Compound, Space group, Method, Result
TaVW₁₄, No. 65, r2SCAN, unscreened Drude ħω_p 6.68 eV; minimum Drude plasma frequency over polarization directions 6.61 eV; fraction of incident sunlight absorbed by an opaque specimen 38 %; luminous transmittance T_lum for a 10 nm thin film 19 %; width of the hyperbolic region 0.00 eV; mean imaginary part of the interband dielectric function from 800 to 2500 nm 28
Sc3InP, Pm-3m, r2SCAN, bulk modulus 76 GPa
Pb₂CeMnO₆, No. 12, HSE06, size of the largest magnetic moment inside any manganese atomic sphere 2.64 Bohr magnetons
TiSnSe2, P-6m2, HSE06, computed VBM–CBM gap 0.00 eV
Ti₅Mn₄Ru, No. 123, r2SCAN, unscreened Drude ħω_p 4.55 eV; minimum Drude plasma frequency over polarization directions 3.35 eV; ħω of the lowest plasmon 9.98 eV; fraction of incident sunlight absorbed by an opaque specimen 44 %; luminous transmittance T_lum for a 10 nm thin film 24 %; width of the hyperbolic region 0.00 eV
Mg4SnSb, P4/mmm, r2SCAN, imaginary part of the dielectric constant due to interband transitions at 3 eV 27; imaginary part of the dielectric constant due to interband transitions at 5 eV 5.2
La₆Mg₅Zn, No. 65, r2SCAN, luminous transmittance T_lum for a 10 nm thin film 27 %; width of the hyperbolic region 0.00 eV; mean imaginary part of the interband dielectric function from 800 to 2500 nm 32
Ca₂MgN₂, No. 14, r2SCAN, modulus of elasticity in shear 42.0 GPa; Young's modulus 103 GPa; Poisson coefficient 0.23; volumetric mass density 2.81 g cm⁻³; bulk modulus 52.8 GPa; universal anisotropy index A^U 2.6